Simulation summary

Compound & Space group & Case & Theory & Remark & Result \\
\hline
tetragonal AuAgIn & #107 & (100) facet, 10.7 Å film & HSE06 hybrid DFT & doubtful: it includes the strain energy of another functional's geometry & surface energy σ 0.74 J/m^2 \\
trigonal Zn8S4Se3Te & #156 & - & r²SCAN50 & - & computed largest energy gap near the Fermi level 3.632 eV; computed HOMO-LUMO gap 3.632 eV \\
tetragonal In2GeTe & #122 & - & HSE06 hybrid DFT & - & volume per atom 32.8 Å3/atom \\
trigonal NbW3Se7Te & #156 & neutral W vacancy (site 2 of 3), 48-atom cell, from the pure elements & rVV10 & - & E_f 2.45 eV \\